Relaxed structures from a DFT study of interstitial H near the interface of Si3N4 on Si(111)

They can include metastable forms and reference structures, such as a clean host or a free molecule. Learned potentials proposed many of the starting structures, and made any amorphous part.

A periodic cell (H26N83Si172, net moment 1 μB), relaxed in r2SCAN:
281
Lattice="11.5491 0 0 0 13.3358 0 -0.9832 0.6514 26.3475" pbc="T T T"
Si 1.616 3.387 0.496
Si 7.429 6.503 0.454
Si 11.143 6.67 0.454
Si 3.616 6.919 0.568
Si 11.235 0.31 0.733
Si 5.279 3.595 0.709
Si 1.788 10.177 0.652
Si 5.684 10.206 0.718
Si 3.507 0.19 0.774
Si 9.316 10.231 0.918
Si 9.346 3.383 1.005
Si 7.513 0.176 1.171
Si 1.645 5.682 1.18
Si 11.306 8.983 1.212
Si 7.47 8.852 1.389
Si 5.445 5.758 1.53
Si 3.683 9.095 1.458
Si 1.587 12.398 1.478
Si 3.489 2.383 1.581
Si 7.266 2.47 1.622
Si 9.324 5.664 1.594
Si 5.483 12.404 1.559
Si 11.327 2.41 1.724
Si 9.469 12.398 1.828
Si 11.292 8.953 3.645
Si 1.673 5.678 3.662
Si 7.431 8.984 3.793
Si 3.609 9.061 3.815
Si 1.665 12.445 3.835
Si 3.568 2.395 3.924
Si 9.345 5.711 3.931
Si 5.511 5.752 3.892
Si 5.506 12.41 3.9
Si 7.391 2.411 3.958
Si 11.3 2.389 4.032
Si 9.469 12.358 4.118
Si 1.663 7.893 4.516
Si 3.569 4.623 4.636
Si 9.375 7.946 4.614
Si 7.443 11.246 4.614
Si 3.575 11.288 4.607
Si 5.489 1.284 4.722
Si 7.415 4.623 4.72
Si 11.312 4.635 4.655
Si 5.503 7.965 4.677
Si -0.044 11.11 4.729
Si 1.671 1.282 4.751
Si 9.342 1.287 4.764
H 1.169 10.261 5.317
Si 1.663 7.935 6.921
Si 3.573 4.62 7.024
Si 11.282 4.622 7.021
Si 5.496 7.971 7.03
Si 9.368 7.958 6.982
Si 3.558 11.292 6.955
Si 7.383 11.289 6.987
Si 1.666 1.285 7.099
Si 5.498 1.302 7.07
Si 9.317 1.308 7.111
Si 7.428 4.638 7.062
Si 11.262 11.329 7.097
Si 1.649 10.172 7.731
Si 9.316 10.189 7.728
Si -0.25 6.839 7.763
Si 3.577 6.832 7.799
Si 7.421 6.864 7.793
Si 5.464 10.199 7.802
Si 3.597 13.481 7.81
Si -0.289 0.226 7.878
Si 1.642 3.525 7.854
Si 5.516 3.53 7.867
Si 9.342 3.522 7.872
Si 7.389 13.501 7.879
Si 9.34 10.186 10.05
Si -0.243 6.827 10.111
Si 7.405 6.841 10.143
Si 1.684 10.188 10.053
Si 3.62 13.471 10.142
Si 1.636 3.529 10.231
Si 9.335 3.489 10.25
Si 3.613 6.797 10.17
Si 5.483 10.197 10.168
Si -0.267 13.568 10.242
Si 5.557 3.52 10.253
Si 7.388 13.492 10.272
Si -0.259 9.085 10.722
Si 3.599 2.368 10.838
Si 3.549 9.032 10.848
Si 7.431 9.073 10.848
Si 9.344 5.75 10.878
Si 1.683 12.402 10.889
Si 9.36 12.375 10.895
Si 1.672 5.764 11.014
Si -0.289 2.459 11.135
Si 5.537 5.733 11.11
Si 5.461 12.368 11.124
Si 7.434 2.358 11.173
Si -0.284 9.085 13.009
Si 3.595 2.355 13.133
Si 9.347 5.814 13.197
Si 3.471 9.05 13.159
Si 7.389 9.086 13.166
Si 9.373 12.348 13.216
Si 1.665 12.457 13.223
Si 1.769 5.81 13.404
Si -0.305 2.582 13.566
Si 5.586 5.738 13.558
Si 5.394 12.322 13.565
Si 7.461 2.313 13.651
Si 9.357 8.055 13.884
Si -0.206 11.256 13.894
Si 1.654 1.371 14.036
Si 5.427 8.092 14.009
Si 7.443 11.25 14.035
Si 3.634 4.483 14.092
Si 1.522 8.066 14.081
Si -0.26 5.042 14.208
Si 3.382 11.127 14.182
Si 9.53 1.071 14.3
Si 5.306 1.217 14.342
Si 7.628 4.663 14.347
H 7.628 11.041 15.504
N 9.674 8.23 15.602
N 5.379 8.691 15.635
N 0.146 11.225 15.633
N 1.939 1.458 15.747
N 3.521 3.879 15.696
H 7.09 2.146 15.794
N -0.549 5.876 15.825
N 1.033 8.433 15.805
N 2.997 10.457 15.824
N 9.847 13.588 15.86
N 8.086 4.814 16.044
H 9.36 9.12 15.979
N 4.766 1.232 16.075
H 6.13 8.343 16.228
Si 3.33 2.243 16.319
Si -0.429 7.62 16.319
Si 1.326 10.109 16.33
H 1.527 0.773 16.387
Si 9.716 5.009 16.643
Si 4.297 9.571 16.635
H -0.307 3.169 16.657
Si -0.584 12.401 16.664
N 7.149 2.249 16.807
N 10.269 3.384 16.844
Si 8.762 13.358 17.196
Si 7.098 3.941 17.266
Si 4.02 4.396 17.282
N 7.041 13.01 17.266
Si 5.938 1.15 17.376
N 5.625 4.62 17.513
H 3.22 7.63 17.517
H 8.187 7.848 17.543
H 3.517 12.429 17.581
H 1.987 5.429 17.677
N 5.218 10.57 17.68
N 9.669 11.905 17.664
N 0.648 13.057 17.739
N 3.654 8.506 17.801
N 3.25 2.873 17.899
N 2.928 5.529 18.042
N 0.994 10.402 18.031
Si 6.612 11.502 18.037
N 10.841 8.154 18.053
H 0.312 0.561 18.206
N 9.584 5.8 18.17
Si 9.64 2.712 18.279
N 9.383 1.039 18.432
Si 9.279 7.425 18.41
N 7.851 10.356 18.532
N 3.222 12.161 18.515
N 8.167 3.606 18.644
Si 1.556 11.939 18.717
H 10.115 5.374 18.922
N 5.132 1.431 19.02
Si 0.089 9.336 19.045
H 0.159 3.507 19.146
Si 9.246 11.21 19.138
Si 4.455 11.154 19.18
Si 4.437 8.373 19.306
N -0.596 2.892 19.422
N 6.13 8.11 19.372
H 7.336 1.067 19.549
Si 3.758 2.548 19.457
N 5.889 12.065 19.484
Si 7.346 9.251 19.683
Si 3.075 5.57 19.752
Si 8.698 0.663 19.945
H 1.641 1.7 19.927
N 8.479 7.773 20.002
N 10.347 10.155 20.01
Si 7.789 4.174 20.176
N 3.712 7.116 20.156
Si 5.588 13.582 20.174
N 4.06 4.152 20.279
N 6.603 5.409 20.291
N 4.131 9.811 20.269
N 8.598 12.325 20.313
N 1.186 8.997 20.36
N 2.439 1.965 20.499
N 1.521 6.103 20.536
Si 6.829 7.008 20.473
N 1.51 11.967 20.451
Si 2.203 7.681 20.835
H 9.084 7.874 20.825
N 9.283 4.515 20.937
Si 10.38 3.154 20.996
N 9.178 1.811 21.158
N 6.774 3.232 21.238
Si 5.504 4.405 21.227
N 7.202 9.934 21.22
N 4.378 12.957 21.274
Si 1.365 10.487 21.376
N 6.579 0.648 21.573
Si 2.775 12.507 21.627
Si 7.743 11.549 21.715
N 0.333 3.908 21.786
Si 10.214 10.103 21.787
Si 0.66 5.569 21.904
Si 7.617 1.956 21.977
Si 3.772 9.642 22.04
N 6.53 7.352 22.145
Si 2.078 1.949 22.213
N 2.746 10.93 22.343
N 2.732 8.251 22.381
Si 9.427 5.033 22.526
N 10.705 6.207 22.516
N 0.151 10.437 22.52
Si 6.606 8.973 22.552
N 9.123 11.17 22.604
Si 5.497 13.137 22.579
N 9.609 8.698 22.761
N 2.431 13.667 22.781
N 5.184 4.986 22.871
N 6.536 11.888 23.015
H 2.598 5.473 23.116
N 5.082 9.545 23.073
N 0.603 1.914 23.194
N 3.342 2.688 23.246
N 8.05 5.498 23.319
N 1.679 5.879 23.29
N 9.955 3.62 23.419
Si 6.454 6.11 23.389
Si 0.103 3.52 23.493
Si 10.483 7.474 23.648
N 7.82 1.898 23.675
Si 1.974 7.54 23.779
Si 8.908 9.925 23.795
Si 3.31 1.073 24.033
Si 4.397 3.849 24.004
N 4.976 13.907 24.024
N 0.425 8.208 24.137
N 7.292 9.531 24.089
Si 5.946 10.652 24.078
Si 0.201 9.948 24.177
Si 6.369 1.526 24.576
Si 9.128 2.668 24.593
Si 0.596 1.704 24.903
N 5.612 2.987 24.878
N 10.181 10.182 24.905
Si 8.35 5.694 25.001
H 3.911 7.969 24.966
H 2.051 11.18 24.968
N 9.682 6.862 25.121
N 0.643 3.482 25.167
H 6.294 3.665 25.216
N 6.729 6.447 25.153
N 2.967 7.654 25.173
H 4.944 12.256 25.222
H 3.345 5.546 25.326
N 1.146 10.833 25.263
H 10.144 11.121 25.286
N 2.178 0.996 25.386
N 10.355 1.465 25.354
N 3.869 4.682 25.395
N 5.053 11.252 25.38
N 8.534 4.032 25.602
H 7.677 13.322 25.613
H 8.128 11.296 25.836
N 7.091 0.768 25.882

A periodic cell (H26N83Si172, charge -1), relaxed in r2SCAN:
281
Lattice="11.5491 0 0 0 13.3358 0 -0.9832 0.6514 26.3475" pbc="T T T"
Si 1.613 3.39 0.493
Si 7.426 6.514 0.458
Si 11.142 6.689 0.468
Si 3.615 6.933 0.567
Si 11.222 0.311 0.736
Si 5.273 3.604 0.709
Si 1.79 10.183 0.658
Si 5.68 10.208 0.711
Si 3.491 0.188 0.778
Si 9.315 10.243 0.915
Si 9.345 3.388 1
Si 7.489 0.186 1.152
Si 1.644 5.685 1.171
Si 11.309 9.009 1.259
Si 7.471 8.861 1.391
Si 5.44 5.765 1.53
Si 3.69 9.104 1.462
Si 1.572 12.396 1.498
Si 3.484 2.386 1.579
Si 7.26 2.481 1.611
Si 9.322 5.669 1.594
Si 5.465 12.406 1.553
Si 11.324 2.413 1.723
Si 9.43 12.42 1.809
Si 1.657 5.678 3.647
Si 11.304 9.013 3.703
Si 3.627 9.048 3.824
Si 7.443 8.971 3.797
Si 3.557 2.396 3.925
Si 9.357 5.718 3.934
Si 5.515 5.752 3.892
Si 1.631 12.397 3.871
Si 5.477 12.41 3.896
Si 7.387 2.425 3.95
Si 11.302 2.381 4.033
Si 9.422 12.383 4.09
Si 1.668 7.892 4.471
Si 3.562 4.63 4.638
Si 9.395 7.953 4.632
Si 7.414 11.242 4.608
Si 3.565 11.266 4.62
Si 5.486 1.29 4.716
Si 7.421 4.632 4.718
Si 11.316 4.626 4.66
Si 5.517 7.953 4.682
Si 11.332 11.206 4.693
Si 1.668 1.258 4.751
Si 9.328 1.3 4.753
H 3.328 8.865 6.265
Si 1.979 8.074 6.822
Si 3.593 4.587 7.034
Si -0.245 4.658 7.029
Si 5.523 7.95 7.034
Si 9.441 7.922 6.999
Si -0.255 11.287 7.037
Si 3.579 11.278 6.965
Si 7.406 11.269 6.986
Si 1.683 1.276 7.097
Si 5.526 1.297 7.066
Si 9.337 1.3 7.102
Si 7.455 4.64 7.063
Si -0.089 6.894 7.697
Si 9.348 10.162 7.707
Si 1.645 3.515 7.843
Si 3.651 6.771 7.843
Si 7.468 6.872 7.785
Si 1.664 10.203 7.759
Si 5.483 10.182 7.796
Si -0.267 13.526 7.838
Si 3.624 13.478 7.795
Si 5.548 3.518 7.857
Si 9.374 3.519 7.854
Si 7.414 13.484 7.864
Si 9.357 10.175 10.031
Si -0.213 6.819 10.052
Si 7.435 6.83 10.135
Si 1.683 10.192 10.067
Si 3.637 13.469 10.13
Si 1.651 3.524 10.221
Si 5.576 3.514 10.247
Si 9.353 3.489 10.234
Si 3.64 6.77 10.194
Si 5.501 10.189 10.159
Si -0.252 13.553 10.211
Si 7.406 13.485 10.259
Si -0.251 9.064 10.714
Si 3.615 2.363 10.831
Si 3.561 9.023 10.832
Si 7.45 9.065 10.838
Si 9.382 5.751 10.863
Si 1.699 12.405 10.888
Si 9.377 12.363 10.879
Si 1.679 5.76 11.009
Si -0.276 2.446 11.111
Si 5.57 5.725 11.118
Si 5.477 12.362 11.111
Si 7.455 2.352 11.159
Si -0.275 9.077 13
Si 3.607 2.356 13.126
Si 3.482 9.046 13.146
Si 9.365 5.807 13.185
Si 7.404 9.082 13.156
Si 9.386 12.342 13.201
Si 1.677 12.46 13.22
Si 1.778 5.805 13.398
Si -0.295 2.574 13.547
Si 7.474 2.31 13.639
Si 5.607 5.734 13.559
Si 5.407 12.32 13.553
Si 9.368 8.047 13.878
Si -0.194 11.251 13.883
Si 1.665 1.371 14.031
Si 5.44 8.091 14.001
Si 7.455 11.246 14.024
Si 3.648 4.485 14.086
Si 1.533 8.061 14.073
Si -0.248 5.036 14.204
Si 3.392 11.124 14.172
Si 9.54 1.066 14.287
Si 5.317 1.216 14.332
Si 7.645 4.661 14.342
H 7.643 11.043 15.495
N 9.681 8.221 15.6
N 5.389 8.697 15.627
N 0.151 11.22 15.628
N 1.945 1.466 15.744
N 3.534 3.883 15.693
H 7.101 2.148 15.79
N -0.536 5.872 15.828
N 1.042 8.43 15.802
N 3.003 10.457 15.819
N 9.855 13.587 15.854
N 8.1 4.812 16.043
H 9.373 9.116 15.971
N 4.774 1.233 16.069
H 6.145 8.357 16.218
Si 3.339 2.247 16.312
Si -0.419 7.616 16.314
Si 1.333 10.106 16.322
H 1.536 0.778 16.381
Si 9.728 5.008 16.642
Si 4.305 9.572 16.625
H -0.298 3.163 16.654
Si -0.579 12.399 16.654
N 7.156 2.251 16.804
N 10.282 3.385 16.852
Si 8.771 13.361 17.19
Si 7.108 3.943 17.262
Si 4.03 4.398 17.277
N 7.048 13.013 17.261
Si 5.944 1.153 17.368
N 5.635 4.62 17.514
H 3.227 7.633 17.51
H 8.192 7.85 17.541
H 3.52 12.43 17.573
H 1.996 5.431 17.667
N 5.224 10.572 17.674
N 9.675 11.907 17.66
N 0.654 13.056 17.73
N 3.662 8.507 17.794
N 3.257 2.877 17.893
N 2.935 5.532 18.037
N 1.001 10.401 18.025
Si 6.618 11.504 18.03
N 10.847 8.155 18.05
H 0.315 0.558 18.198
N 9.589 5.801 18.17
Si 9.65 2.713 18.284
N 9.39 1.04 18.429
Si 9.286 7.426 18.405
N 7.856 10.359 18.527
N 3.225 12.162 18.508
N 8.175 3.607 18.643
Si 1.56 11.938 18.709
H 10.116 5.376 18.925
N 5.135 1.434 19.014
Si 0.094 9.338 19.04
Si 9.251 11.213 19.133
H 0.164 3.504 19.159
Si 4.46 11.156 19.172
Si 4.442 8.376 19.3
N -0.593 2.891 19.434
N 6.135 8.112 19.369
H 7.338 1.069 19.541
Si 3.762 2.552 19.452
N 5.893 12.068 19.477
Si 3.078 5.573 19.747
Si 7.351 9.253 19.677
Si 8.699 0.666 19.939
H 1.646 1.697 19.919
N 8.484 7.776 19.999
N 10.351 10.158 20.005
N 3.714 7.119 20.15
Si 7.793 4.178 20.174
Si 5.588 13.584 20.166
N 4.063 4.156 20.275
N 6.607 5.414 20.287
N 4.135 9.814 20.262
N 8.6 12.327 20.308
N 1.189 8.999 20.356
N 1.511 11.969 20.443
N 2.441 1.971 20.492
N 1.524 6.106 20.535
Si 6.834 7.012 20.471
Si 2.207 7.685 20.831
H 9.087 7.88 20.823
N 9.286 4.521 20.937
Si 10.379 3.156 21.007
N 9.175 1.812 21.154
N 6.775 3.237 21.233
Si 5.507 4.411 21.224
N 7.205 9.936 21.213
N 4.377 12.958 21.263
Si 1.367 10.489 21.372
N 6.575 0.654 21.565
Si 2.775 12.511 21.619
Si 7.746 11.55 21.71
N 0.342 3.912 21.788
Si 10.218 10.106 21.784
Si 0.667 5.573 21.908
Si 7.614 1.959 21.972
Si 3.776 9.647 22.034
N 6.532 7.356 22.142
Si 2.072 1.955 22.207
N 2.749 10.934 22.336
N 2.738 8.257 22.375
Si 9.428 5.04 22.527
N -0.839 6.208 22.523
Si 6.608 8.977 22.547
N 0.154 10.442 22.517
N 9.125 11.173 22.598
Si 5.494 13.14 22.57
N 9.614 8.701 22.754
N 2.428 13.672 22.77
N 5.184 4.992 22.866
N 6.537 11.894 23.005
H 2.61 5.485 23.11
N 5.085 9.553 23.066
N 0.596 1.911 23.187
N 3.332 2.694 23.243
N 8.054 5.508 23.321
N 1.69 5.888 23.287
N 9.953 3.614 23.403
Si 6.456 6.115 23.391
Si 0.102 3.518 23.491
N 7.817 1.903 23.667
Si 10.487 7.48 23.652
Si 1.982 7.548 23.777
Si 8.912 9.928 23.792
Si 3.3 1.075 24.03
Si 4.39 3.856 24
N 4.967 13.913 24.008
N 0.432 8.214 24.129
N 7.295 9.536 24.08
Si 5.951 10.659 24.073
Si 0.203 9.954 24.177
Si 6.361 1.532 24.561
Si 9.125 2.671 24.589
Si 0.586 1.701 24.899
N 5.607 2.993 24.863
N 10.182 10.177 24.898
Si 8.353 5.707 25.007
H 3.917 7.977 24.966
H 2.052 11.18 24.976
N 9.682 6.88 25.125
N 0.637 3.481 25.161
H 6.286 3.668 25.212
N 6.728 6.455 25.151
N 2.973 7.661 25.168
H 4.965 12.267 25.224
N 10.348 1.465 25.349
H 3.341 5.552 25.322
N 1.142 10.842 25.264
H 10.142 11.1 25.314
N 2.165 0.991 25.383
N 3.865 4.687 25.39
N 5.061 11.261 25.373
N 8.541 4.038 25.595
H 7.669 13.329 25.605
H 8.134 11.289 25.825
N 7.07 0.768 25.864

A periodic cell (H26N83Si172, charge +1), relaxed in HSE06:
281
Lattice="11.5491 0 0 0 13.3358 0 -0.9832 0.6514 26.3475" pbc="T T T"
Si 7.436 6.488 0.442
Si 11.147 6.638 0.427
Si 1.619 3.381 0.491
Si 3.618 6.911 0.559
Si 1.796 10.17 0.635
Si 11.23 0.319 0.726
Si 5.284 3.59 0.694
Si 5.691 10.205 0.709
Si 3.495 0.182 0.772
Si 9.312 10.226 0.928
Si 9.345 3.377 0.996
Si 7.495 0.177 1.147
Si 11.309 8.957 1.096
Si 1.651 5.676 1.181
Si 7.47 8.838 1.381
Si 3.69 9.09 1.441
Si 5.447 5.753 1.52
Si 1.569 12.388 1.48
Si 5.47 12.399 1.55
Si 3.49 2.379 1.571
Si 7.261 2.472 1.605
Si 9.327 5.656 1.585
Si 11.33 2.414 1.717
Si 9.45 12.416 1.796
Si 11.322 8.674 3.543
Si 1.677 5.671 3.66
Si 7.445 8.995 3.779
Si 3.639 9.071 3.799
Si 1.696 12.473 3.848
Si 3.575 2.416 3.913
Si 7.36 2.449 3.941
Si 9.34 5.687 3.922
Si 5.511 5.777 3.882
Si 5.483 12.418 3.889
Si 11.305 2.401 4.024
H 11.242 10.226 4.003
Si 9.353 12.486 4.075
Si 3.581 4.637 4.644
Si 1.736 7.878 4.552
Si 9.358 7.914 4.632
Si 3.578 11.277 4.63
Si 7.41 11.253 4.62
Si 5.482 1.293 4.723
Si 7.394 4.641 4.724
Si 11.317 4.64 4.664
Si 5.522 7.977 4.683
Si 1.685 1.316 4.763
Si 9.307 1.38 4.764
Si 11.335 11.608 4.851
Si 1.686 7.915 6.946
Si -0.258 4.615 7.029
Si 3.587 4.615 7.03
Si 9.386 7.947 6.997
Si 5.513 7.97 7.035
Si 3.596 11.293 6.971
Si 7.402 11.295 6.99
Si 1.683 1.291 7.108
Si 5.51 1.304 7.071
Si 9.326 1.304 7.111
Si 7.439 4.631 7.066
Si -0.236 11.296 7.139
Si 1.706 10.148 7.736
Si 9.331 10.18 7.729
Si -0.237 6.829 7.776
Si 3.604 6.821 7.813
Si 7.432 6.856 7.801
Si 5.495 10.194 7.818
Si 3.61 13.485 7.817
Si -0.267 0.227 7.884
Si 1.654 3.528 7.868
Si 5.527 3.526 7.875
Si 9.354 3.516 7.883
Si 7.399 13.503 7.884
Si -0.235 6.822 10.123
Si 7.412 6.839 10.15
Si 1.687 10.183 10.06
Si 9.345 10.184 10.053
Si 3.627 13.472 10.149
Si 1.643 3.528 10.244
Si 3.623 6.792 10.182
Si 5.491 10.197 10.18
Si -0.26 13.571 10.25
Si 5.565 3.518 10.261
Si 9.341 3.487 10.259
Si 7.394 13.491 10.276
Si -0.258 9.081 10.726
Si 3.607 2.368 10.847
Si 9.349 5.747 10.883
Si 3.556 9.029 10.852
Si 7.438 9.071 10.853
Si 1.689 12.402 10.89
Si 9.367 12.374 10.896
Si 1.681 5.763 11.027
Si -0.284 2.459 11.147
Si 5.545 5.731 11.118
Si 5.466 12.369 11.129
Si 7.441 2.355 11.178
Si -0.285 9.085 13.014
Si 3.603 2.36 13.144
Si 9.347 5.809 13.201
Si 3.468 9.048 13.164
Si 7.391 9.088 13.17
Si 9.376 12.349 13.218
Si 1.665 12.457 13.226
Si 1.769 5.809 13.414
Si -0.302 2.581 13.58
Si 5.591 5.74 13.563
Si 5.391 12.325 13.563
Si 7.465 2.307 13.651
Si 9.357 8.049 13.886
Si -0.205 11.257 13.899
Si 1.664 1.372 14.041
Si 5.427 8.095 14.011
Si 7.441 11.255 14.024
Si 3.64 4.486 14.1
Si 1.519 8.065 14.086
Si -0.262 5.04 14.214
Si 3.38 11.123 14.185
Si 9.53 1.068 14.309
Si 5.314 1.22 14.348
Si 7.629 4.654 14.345
H 7.624 11.057 15.493
N 9.669 8.223 15.601
N 5.379 8.702 15.631
N 0.143 11.224 15.633
N 1.961 1.448 15.745
N 3.533 3.879 15.699
H 7.103 2.127 15.804
N -0.557 5.872 15.822
N 1.025 8.432 15.801
N 2.994 10.452 15.821
N 9.836 13.576 15.862
N 8.087 4.796 16.035
H 9.361 9.114 15.975
N 4.784 1.237 16.075
H 6.132 8.358 16.222
Si 3.345 2.242 16.317
Si -0.434 7.615 16.318
Si 1.321 10.106 16.328
H 1.533 0.782 16.392
Si 9.708 5.007 16.643
Si 4.296 9.572 16.637
H -0.297 3.19 16.679
Si -0.591 12.394 16.67
N 7.167 2.232 16.814
N 10.275 3.39 16.854
Si 8.756 13.358 17.204
Si 7.107 3.927 17.264
Si 4.032 4.388 17.288
N 7.036 13.006 17.281
Si 5.945 1.147 17.385
N 5.636 4.6 17.512
H 3.233 7.623 17.52
H 8.179 7.888 17.54
H 3.513 12.421 17.588
H 2.006 5.433 17.677
N 5.215 10.567 17.691
N 9.661 11.905 17.671
N 0.643 13.052 17.738
N 3.658 8.503 17.8
N 3.261 2.871 17.897
N 2.945 5.527 18.044
N 10.837 8.155 18.049
N 0.987 10.399 18.027
Si 6.608 11.5 18.05
H 0.299 0.545 18.214
N 9.562 5.814 18.158
Si 9.642 2.708 18.283
N 9.384 1.035 18.437
Si 9.269 7.44 18.397
N 7.847 10.358 18.538
N 3.215 12.151 18.519
N 8.175 3.607 18.641
Si 1.55 11.932 18.716
H 10.056 5.376 18.927
N 5.133 1.427 19.022
Si 0.083 9.336 19.042
H 0.147 3.512 19.149
Si 9.239 11.211 19.144
Si 4.447 11.151 19.187
Si 4.436 8.378 19.307
N -0.595 2.884 19.424
N 6.127 8.112 19.381
Si 3.767 2.552 19.457
N 5.883 12.057 19.496
H 7.331 1.078 19.551
Si 7.344 9.25 19.684
Si 3.084 5.573 19.752
Si 8.691 0.662 19.946
H 1.641 1.743 19.929
N 8.473 7.776 19.996
N 10.341 10.152 20.011
Si 7.791 4.168 20.174
N 3.708 7.123 20.158
Si 5.581 13.576 20.176
N 4.067 4.155 20.276
N 6.612 5.409 20.299
N 4.12 9.808 20.274
N 8.594 12.323 20.322
N 1.179 8.994 20.357
N 2.447 1.974 20.502
N 1.53 6.1 20.538
Si 6.831 7.01 20.474
N 1.505 11.959 20.451
Si 2.201 7.683 20.832
H 9.081 7.876 20.813
N 9.285 4.51 20.933
Si 10.376 3.149 20.993
N 9.176 1.81 21.159
N 6.774 3.229 21.23
Si 5.509 4.405 21.222
N 7.207 9.929 21.224
N 4.371 12.955 21.274
Si 1.359 10.479 21.372
N 6.574 0.646 21.572
Si 2.767 12.505 21.623
Si 7.739 11.545 21.716
N 0.325 3.907 21.786
Si 10.206 10.098 21.784
Si 0.658 5.567 21.896
Si 7.614 1.956 21.97
Si 3.762 9.641 22.037
N 6.534 7.349 22.148
Si 2.082 1.953 22.211
N 2.736 10.929 22.343
N 2.714 8.256 22.384
Si 9.432 5.027 22.519
N 10.703 6.206 22.507
Si 6.602 8.971 22.548
N 0.142 10.429 22.519
N 9.12 11.164 22.61
Si 5.491 13.134 22.575
N 9.606 8.696 22.766
N 2.429 13.671 22.777
N 5.192 4.976 22.871
N 6.531 11.885 23.009
H 2.582 5.47 23.125
N 5.076 9.544 23.068
N 0.61 1.923 23.194
N 3.338 2.687 23.258
N 8.053 5.489 23.313
N 1.665 5.877 23.289
N 9.956 3.618 23.419
Si 6.46 6.102 23.38
Si 0.102 3.525 23.489
Si 10.478 7.465 23.64
N 7.815 1.901 23.67
Si 1.958 7.536 23.774
Si 8.899 9.918 23.792
Si 3.305 1.073 24.03
Si 4.402 3.846 24.002
N 4.969 13.902 24.02
N 0.411 8.203 24.146
N 7.284 9.53 24.087
Si 5.942 10.65 24.068
Si 0.184 9.938 24.17
Si 6.362 1.525 24.562
Si 9.127 2.665 24.586
Si 0.599 1.714 24.899
N 5.604 2.98 24.888
N 10.166 10.182 24.926
H 2.015 11.206 24.933
Si 8.352 5.678 24.989
H 3.885 7.982 24.954
N 6.739 6.439 25.149
N 9.684 6.84 25.112
N 0.639 3.487 25.166
H 6.292 3.655 25.218
N 2.954 7.641 25.169
H 10.135 11.146 25.239
H 4.946 12.251 25.213
H 3.384 5.568 25.317
N 1.133 10.829 25.253
N 2.168 0.991 25.389
N 10.36 1.47 25.356
N 3.882 4.69 25.391
N 5.064 11.251 25.381
N 8.534 4.024 25.6
H 7.66 13.315 25.603
H 8.131 11.293 25.849
N 7.078 0.762 25.867
